Computed values

With r2SCAN+rVV10, we obtain for wurtzite-structure AlN containing 2.08 at.% lithium and 4.17 at.% silicon relative to total cations (fully relaxed, single Al45Si2LiN48 SQS) an average Born effective charge of Al perpendicular to the c axis of 2.54 e, a mean Born dynamical charge of Al along [0001] or [001] (c axis) of 2.69 e, an average Born effective charge of Si perpendicular to the c axis of 3.06 e, a mean Born dynamical charge of Si along [0001] or [001] (c axis) of 3.19 e, an average Born effective charge of Li perpendicular to the c axis of 0.88 e and a mean Born dynamical charge of Li along [0001] or [001] (c axis) of 0.95 e. With r2SCAN+rVV10, we obtain for wurtzite-structure AlN containing 8.33 at.% lithium and 8.33 at.% tantalum relative to total cations (fully relaxed, single Al40Li4Ta4N48 SQS) an average Born effective charge of Al perpendicular to the c axis of 2.59 e, a mean Born dynamical charge of Al along [0001] or [001] (c axis) of 2.79 e, an average Born effective charge of Li perpendicular to the c axis of 0.91 e, a mean Born dynamical charge of Li along [0001] or [001] (c axis) of 1.10 e, an average Born effective charge of Ta perpendicular to the c axis of 3.98 e and a mean Born dynamical charge of Ta along [0001] or [001] (c axis) of 4.72 e. Calculations on wurtzite-type Al0.75Sc0.25N containing Si at 6.25% of cation sites and charge-balancing cation vacancies at 2.08% of cation sites (film orientation (0001), -3% biaxial strain, Al32Sc12Si3N48 simulation cell, one quasi-random structure) with r2SCAN+rVV10 yield an average Born effective charge of Al perpendicular to the c axis of 2.61 e, a mean Born dynamical charge of Al along [0001] or [001] (c axis) of 2.70 e, an average Born effective charge of Sc perpendicular to the c axis of 3.05 e, a mean Born dynamical charge of Sc along [0001] or [001] (c axis) of 3.24 e, an average Born effective charge of Si perpendicular to the c axis of 3.17 e and a mean Born dynamical charge of Si along [0001] or [001] (c axis) of 3.37 e. Calculations on In-substituted wurtzite AlN (8.33% cation-site substitution) (film orientation (0001), +2% biaxial strain, Al44In4N48 simulation cell, one quasi-random structure) with r2SCAN+rVV10 yield an average Born effective charge of Al perpendicular to the c axis of 2.55 e, a mean Born dynamical charge of Al along [0001] or [001] (c axis) of 2.72 e, an average Born effective charge of In perpendicular to the c axis of 2.63 e, a mean Born dynamical charge of In along [0001] or [001] (c axis) of 2.89 e, an average Born effective charge of N perpendicular to the c axis of -2.56 e and a mean Born dynamical charge of N along [0001] or [001] (c axis) of -2.73 e. With r2SCAN+rVV10, we obtain for wurtzite-phase Al0.67Sc0.33N in which 2.08% of the anions are replaced by carbon and 2.08% by oxygen (fully relaxed, single Al32Sc16CN46O SQS) an average Born effective charge of Al perpendicular to the c axis of 2.63 e, a mean Born dynamical charge of Al along [0001] or [001] (c axis) of 2.74 e, an average Born effective charge of Sc perpendicular to the c axis of 3.00 e, a mean Born dynamical charge of Sc along [0001] or [001] (c axis) of 3.32 e, an average Born effective charge of N perpendicular to the c axis of -2.77 e and a mean Born dynamical charge of N along [0001] or [001] (c axis) of -2.93 e. Calculations on polar orthorhombic (Pca2_1) ZrO2, Al on 6.25% of cation sites, Y on 6.25% of cation sites, compensating O vacancies on 3.12% of O sites (fully relaxed, single Zr28Al2Y2O62 SQS) with r2SCAN+rVV10 (remark: a more distorted form of the stress-free polar phase is lower) yield a mean Born effective charge on Al atoms of 3.29 e, a mean Born effective charge on Zr atoms of 5.28 e, a mean Born effective charge on Y atoms of 4.01 e and a mean Born effective charge on O atoms of -2.62 e. Calculations on wurtzite AlN with Zn on 8.33% of the cation sites and Si on 8.33% of the cation sites ((0001) film at +2% biaxial strain, one quasi-random Al40Zn4Si4N48 cell) with r2SCAN+rVV10 yield an average Born effective charge of Al perpendicular to the c axis of 2.57 e, a mean Born dynamical charge of Al along [0001] or [001] (c axis) of 2.73 e, an average Born effective charge of Zn perpendicular to the c axis of 1.79 e, a mean Born dynamical charge of Zn along [0001] or [001] (c axis) of 1.91 e, an average Born effective charge of Si perpendicular to the c axis of 3.08 e and a mean Born dynamical charge of Si along [0001] or [001] (c axis) of 3.35 e. Calculations on wurtzite-structure Al0.75Sc0.25N containing 8.33 at.% zinc and 8.33 at.% titanium relative to total cations (fully relaxed, single Al28Sc12Ti4Zn4N48 SQS) with r2SCAN+rVV10 yield an average Born effective charge of Al perpendicular to the c axis of 2.66 e, a mean Born dynamical charge of Al along [0001] or [001] (c axis) of 2.80 e, an average Born effective charge of Ti perpendicular to the c axis of 3.51 e, a mean Born dynamical charge of Ti along [0001] or [001] (c axis) of 3.95 e, an average Born effective charge of Sc perpendicular to the c axis of 3.07 e and a mean Born dynamical charge of Sc along [0001] or [001] (c axis) of 3.35 e. Calculations on wurtzite-structure AlN containing 16.7 at.% magnesium and 16.7 at.% silicon relative to total cations (film orientation (0001), -1% biaxial strain, Al32Mg8Si8N48 simulation cell, one quasi-random structure) with r2SCAN+rVV10 yield an average Born effective charge of Al perpendicular to the c axis of 2.55 e, a mean Born dynamical charge of Al along [0001] or [001] (c axis) of 2.69 e, an average Born effective charge of Mg perpendicular to the c axis of 1.82 e, a mean Born dynamical charge of Mg along [0001] or [001] (c axis) of 1.96 e, an average Born effective charge of Si perpendicular to the c axis of 3.09 e and a mean Born dynamical charge of Si along [0001] or [001] (c axis) of 3.17 e. With r2SCAN+rVV10, we obtain for wurtzite-structure Al0.75Sc0.25N containing 8.33 at.% calcium and 8.33 at.% zirconium relative to total cations (fully relaxed, single Al28Sc12Zr4Ca4N48 SQS) an average Born effective charge of Al perpendicular to the c axis of 2.65 e, a mean Born dynamical charge of Al along [0001] or [001] (c axis) of 2.77 e, an average Born effective charge of Zr perpendicular to the c axis of 3.82 e, a mean Born dynamical charge of Zr along [0001] or [001] (c axis) of 4.27 e, an average Born effective charge of Sc perpendicular to the c axis of 3.03 e and a mean Born dynamical charge of Sc along [0001] or [001] (c axis) of 3.32 e. Calculations on wurtzite AlN with In on 41.7% of the cation sites (stress-free, one quasi-random Al28In20N48 cell) with r2SCAN+rVV10 yield an average Born effective charge of Al perpendicular to the c axis of 2.58 e, a mean Born dynamical charge of Al along [0001] or [001] (c axis) of 2.73 e, an average Born effective charge of In perpendicular to the c axis of 2.73 e, a mean Born dynamical charge of In along [0001] or [001] (c axis) of 2.89 e, an average Born effective charge of N perpendicular to the c axis of -2.64 e and a mean Born dynamical charge of N along [0001] or [001] (c axis) of -2.79 e. Calculations on wurtzite Al0.67Sc0.33N in which Be replaces 4.17% of the cations and O replaces 4.17% of the anions (fully relaxed, single Al30Sc16Be2N46O2 SQS) with r2SCAN+rVV10 yield an average Born effective charge of Al perpendicular to the c axis of 2.63 e, a mean Born dynamical charge of Al along [0001] or [001] (c axis) of 2.76 e, an average Born effective charge of Sc perpendicular to the c axis of 3.00 e, a mean Born dynamical charge of Sc along [0001] or [001] (c axis) of 3.28 e, an average Born effective charge of Be perpendicular to the c axis of 1.72 e and a mean Born dynamical charge of Be along [0001] or [001] (c axis) of 1.93 e. With r2SCAN+rVV10, we obtain for tetragonal (P42/nmc) Hf0.5Zr0.5O2 with Al on 3.12% of the cation sites and F on 1.56% of the anion sites (stress-free, one quasi-random Zr16Hf15AlO63F cell) a mean Born effective charge on Al atoms of 3.22 e, a mean Born effective charge on Hf atoms of 5.28 e, a mean Born effective charge on Zr atoms of 5.38 e, a mean Born effective charge on O atoms of -2.65 e and a mean Born effective charge on F atoms of -1.49 e. With r2SCAN+rVV10, we obtain for Al/Ta co-doped tetragonal HfO2 (P42/nmc) with 6.25% Al and 6.25% Ta on the cation sites (epitaxially strained to the (001) plane of the polar phase at -2% biaxial strain, in its own lowest-energy orientation, single Hf28Al2Ta2O64 SQS) (remark: the tetragonal cell is distorted, and is tetragonal only on average) a mean Born effective charge on Al atoms of 3.25 e, a mean Born effective charge on Hf atoms of 5.14 e, a mean Born effective charge on Ta atoms of 6.12 e and a mean Born effective charge on O atoms of -2.54 e. With r2SCAN+rVV10, we obtain for wurtzite Al0.75Sc0.25N with substitutional Be on 18.8% of cations, charge-compensated by N vacancies on 6.25% of the N sublattice (fully relaxed, single Al27Sc12Be9N45 SQS) an average Born effective charge of Al perpendicular to the c axis of 2.56 e, a mean Born dynamical charge of Al along [0001] or [001] (c axis) of 2.66 e, an average Born effective charge of Be perpendicular to the c axis of 1.68 e, a mean Born dynamical charge of Be along [0001] or [001] (c axis) of 1.81 e, an average Born effective charge of Sc perpendicular to the c axis of 2.99 e and a mean Born dynamical charge of Sc along [0001] or [001] (c axis) of 3.38 e. Calculations on wurtzite-structure AlN containing 16.7 at.% magnesium and 16.7 at.% titanium relative to total cations (film orientation (0001), +1% biaxial strain, Al32Mg8Ti8N48 simulation cell, one quasi-random structure) with r2SCAN+rVV10 yield an average Born effective charge of Al perpendicular to the c axis of 2.65 e, a mean Born dynamical charge of Al along [0001] or [001] (c axis) of 2.80 e, an average Born effective charge of Mg perpendicular to the c axis of 1.86 e, a mean Born dynamical charge of Mg along [0001] or [001] (c axis) of 2.08 e, an average Born effective charge of Ti perpendicular to the c axis of 3.42 e and a mean Born dynamical charge of Ti along [0001] or [001] (c axis) of 3.77 e. With r2SCAN+rVV10, we obtain for wurtzite AlN in which Si replaces 8.33% of the cations and C replaces 8.33% of the anions (fully relaxed, single Al44Si4C4N44 SQS) an average Born effective charge of Al perpendicular to the c axis of 2.54 e, a mean Born dynamical charge of Al along [0001] or [001] (c axis) of 2.71 e, an average Born effective charge of Si perpendicular to the c axis of 2.92 e, a mean Born dynamical charge of Si along [0001] or [001] (c axis) of 2.98 e, an average Born effective charge of N perpendicular to the c axis of -2.57 e and a mean Born dynamical charge of N along [0001] or [001] (c axis) of -2.74 e. With r2SCAN+rVV10, we obtain for tetragonal (P42/nmc) HfO2 co-doped with Al on 3.12% and Gd on 3.12% of the cation sites, with compensating vacancies on 1.56% of the O sites (fully relaxed, single Hf30AlGdO63 SQS) (remark: the tetragonal cell is distorted, and is tetragonal only on average) a mean Born effective charge on Al atoms of 2.93 e, a mean Born effective charge on Hf atoms of 5.20 e, a mean Born effective charge on Gd atoms of 4.03 e and a mean Born effective charge on O atoms of -2.59 e. Calculations on wurtzite Al0.67Sc0.33N with substitutional Ca on 6.25% of cations, charge-compensated by N vacancies on 2.08% of the N sublattice (fully relaxed, single Al29Sc16Ca3N47 SQS) with r2SCAN+rVV10 yield an average Born effective charge of Al perpendicular to the c axis of 2.63 e, a mean Born dynamical charge of Al along [0001] or [001] (c axis) of 2.75 e, an average Born effective charge of Sc perpendicular to the c axis of 2.97 e, a mean Born dynamical charge of Sc along [0001] or [001] (c axis) of 3.21 e, an average Born effective charge of Ca perpendicular to the c axis of 2.27 e and a mean Born dynamical charge of Ca along [0001] or [001] (c axis) of 2.26 e. Calculations on Lu-substituted wurtzite AlN (8.33% cation-site substitution) (film orientation (0001), -1% biaxial strain, Al44Lu4N48 simulation cell, one quasi-random structure) with r2SCAN+rVV10 yield an average Born effective charge of Al perpendicular to the c axis of 2.55 e, a mean Born dynamical charge of Al along [0001] or [001] (c axis) of 2.70 e, an average Born effective charge of Lu perpendicular to the c axis of 2.83 e, a mean Born dynamical charge of Lu along [0001] or [001] (c axis) of 3.04 e, an average Born effective charge of N perpendicular to the c axis of -2.58 e and a mean Born dynamical charge of N along [0001] or [001] (c axis) of -2.72 e. With r2SCAN+rVV10, we obtain for wurtzite-structure Al0.75Sc0.25N containing 2.08 at.% magnesium and 2.08 at.% silicon relative to total cations (fully relaxed, single Al34Sc12SiMgN48 SQS) an average Born effective charge of Al perpendicular to the c axis of 2.61 e, a mean Born dynamical charge of Al along [0001] or [001] (c axis) of 2.73 e, an average Born effective charge of Sc perpendicular to the c axis of 2.97 e, a mean Born dynamical charge of Sc along [0001] or [001] (c axis) of 3.25 e, an average Born effective charge of Mg perpendicular to the c axis of 1.89 e and a mean Born dynamical charge of Mg along [0001] or [001] (c axis) of 1.91 e. Calculations on Ga-substituted wurtzite Al0.67Sc0.33N (16.7% cation-site substitution) (film orientation (0001), +3% biaxial strain, Al24Sc16Ga8N48 simulation cell, one quasi-random structure) with r2SCAN+rVV10 yield an average Born effective charge of Al perpendicular to the c axis of 2.66 e, a mean Born dynamical charge of Al along [0001] or [001] (c axis) of 2.81 e, an average Born effective charge of Sc perpendicular to the c axis of 2.99 e, a mean Born dynamical charge of Sc along [0001] or [001] (c axis) of 3.43 e, an average Born effective charge of Ga perpendicular to the c axis of 2.70 e and a mean Born dynamical charge of Ga along [0001] or [001] (c axis) of 2.95 e. With r2SCAN+rVV10, we obtain for wurtzite AlN with Ca on 16.7% of the cation sites and Si on 16.7% of the cation sites ((0001) film at +1% biaxial strain, one quasi-random Al32Ca8Si8N48 cell) an average Born effective charge of Al perpendicular to the c axis of 2.59 e, a mean Born dynamical charge of Al along [0001] or [001] (c axis) of 2.71 e, an average Born effective charge of Ca perpendicular to the c axis of 2.18 e, a mean Born dynamical charge of Ca along [0001] or [001] (c axis) of 2.22 e, an average Born effective charge of Si perpendicular to the c axis of 3.11 e and a mean Born dynamical charge of Si along [0001] or [001] (c axis) of 3.15 e. Calculations on wurtzite-structure AlN containing 16.7 at.% zinc and 16.7 at.% zirconium relative to total cations (film orientation (0001), -2% biaxial strain, Al32Zn8Zr8N48 simulation cell, one quasi-random structure) with r2SCAN+rVV10 yield an average Born effective charge of Al perpendicular to the c axis of 2.64 e, a mean Born dynamical charge of Al along [0001] or [001] (c axis) of 2.74 e, an average Born effective charge of Zn perpendicular to the c axis of 1.78 e, a mean Born dynamical charge of Zn along [0001] or [001] (c axis) of 1.94 e, an average Born effective charge of Zr perpendicular to the c axis of 3.98 e and a mean Born dynamical charge of Zr along [0001] or [001] (c axis) of 4.22 e. Calculations on wurtzite AlN doped with 8.33% B on the cation sites, with the dopants aligned in continuous columns along the c axis (no applied stress or strain, modeled with an Al44B4N48 cell) with r2SCAN+rVV10 yield an average Born effective charge of Al perpendicular to the c axis of 2.53 e, a mean Born dynamical charge of Al along [0001] or [001] (c axis) of 2.71 e, an average Born effective charge of B perpendicular to the c axis of 2.36 e, a mean Born dynamical charge of B along [0001] or [001] (c axis) of 2.31 e, an average Born effective charge of N perpendicular to the c axis of -2.52 e and a mean Born dynamical charge of N along [0001] or [001] (c axis) of -2.67 e. Calculations on polar orthorhombic (Pca2_1) HfO2, Al on 6.25% of cation sites, Y on 6.25% of cation sites, compensating O vacancies on 3.12% of O sites (fully relaxed, single Hf28Al2Y2O62 SQS) with r2SCAN+rVV10 (remark: the polar phase is strongly distorted) yield a mean Born effective charge on Al atoms of 3.32 e, a mean Born effective charge on Hf atoms of 5.13 e, a mean Born effective charge on Y atoms of 3.93 e and a mean Born effective charge on O atoms of -2.55 e. With r2SCAN+rVV10, we obtain for Al/Ta co-doped tetragonal ZrO2 (P42/nmc) with 12.5% Al and 12.5% Ta on the cation sites (fully relaxed, single Zr24Al4Ta4O64 SQS) (remark: the tetragonal cell is distorted, and is tetragonal only on average; the cell is held, and may deform if free) a mean Born effective charge on Al atoms of 3.40 e, a mean Born effective charge on Zr atoms of 5.34 e, a mean Born effective charge on Ta atoms of 6.26 e and a mean Born effective charge on O atoms of -2.61 e. With r2SCAN+rVV10, we obtain for wurtzite-structure AlN containing 4.17 at.% lithium and 4.17 at.% phosphorus relative to total cations (fully relaxed, single Al44Li2P2N48 SQS) an average Born effective charge of Al perpendicular to the c axis of 2.55 e, a mean Born dynamical charge of Al along [0001] or [001] (c axis) of 2.70 e, an average Born effective charge of Li perpendicular to the c axis of 0.89 e, a mean Born dynamical charge of Li along [0001] or [001] (c axis) of 0.97 e, an average Born effective charge of P perpendicular to the c axis of 3.39 e and a mean Born dynamical charge of P along [0001] or [001] (c axis) of 3.49 e. Calculations on aluminum-doped HfO2, monoclinic P21/c polymorph, 18.8% cation-site substitution, 4.69% of O sites vacant as compensation (fully relaxed, single Hf26Al6O61 SQS) with r2SCAN+rVV10 yield a mean Born effective charge on Al atoms of 3.25 e, a mean Born effective charge on Hf atoms of 4.98 e and a mean Born effective charge on O atoms of -2.44 e. With r2SCAN+rVV10, we obtain for wurtzite-structure AlN containing 16.7 at.% magnesium and 16.7 at.% hafnium relative to total cations (film orientation (0001), 0% biaxial strain, Al32Mg8Hf8N48 simulation cell, one quasi-random structure) an average Born effective charge of Al perpendicular to the c axis of 2.61 e, a mean Born dynamical charge of Al along [0001] or [001] (c axis) of 2.74 e, an average Born effective charge of Mg perpendicular to the c axis of 1.84 e, a mean Born dynamical charge of Mg along [0001] or [001] (c axis) of 2.02 e, an average Born effective charge of Hf perpendicular to the c axis of 3.54 e and a mean Born dynamical charge of Hf along [0001] or [001] (c axis) of 4.00 e. Calculations on Y-substituted wurtzite AlN (8.33% of all cation sites) with neighboring c-plane cation layers filled one by one (no applied stress or strain, modeled with an Al44Y4N48 cell) with r2SCAN+rVV10 yield an average Born effective charge of Al perpendicular to the c axis of 2.56 e, a mean Born dynamical charge of Al along [0001] or [001] (c axis) of 2.71 e, an average Born effective charge of Y perpendicular to the c axis of 3.25 e, a mean Born dynamical charge of Y along [0001] or [001] (c axis) of 3.01 e, an average Born effective charge of N perpendicular to the c axis of -2.62 e and a mean Born dynamical charge of N along [0001] or [001] (c axis) of -2.73 e. Calculations on B-substituted wurtzite Al0.75Sc0.25N (4.17% cation-site substitution) (fully relaxed, single Al34Sc12B2N48 SQS) with r2SCAN+rVV10 yield an average Born effective charge of Al perpendicular to the c axis of 2.60 e, a mean Born dynamical charge of Al along [0001] or [001] (c axis) of 2.75 e, an average Born effective charge of Sc perpendicular to the c axis of 3.00 e, a mean Born dynamical charge of Sc along [0001] or [001] (c axis) of 3.24 e, an average Born effective charge of B perpendicular to the c axis of 2.57 e and a mean Born dynamical charge of B along [0001] or [001] (c axis) of 2.52 e.